Computed values

| crystal | system | method | remark | ΔE_B(O 1s, initial state) with respect to the pristine-film O average [eV] | ΔE_B(O 1s, initial state) with respect to the same site in the defect-free cell [eV] |
|---|---|---|---|---|---|
| amorphous InGaZnO4 with a low mass density of 5.53 g cm⁻³ | O atom (bonded to 2 In and 2 Ga; 3.97 Å from the defect) at interstitial H (charge +1; as a hydroxyl; nearest metals Ga at 2.3 Å, In at 2.8 Å, In at 2.9 Å, In at 3.2 Å and In at 3.3 Å) | r2SCAN meta-GGA | not checked against measurements; a learned potential made the glass; without the cell's charged background, about 0.2 eV higher per unit of positive charge; with the core hole its sign may differ | 0.56 | 0.20 |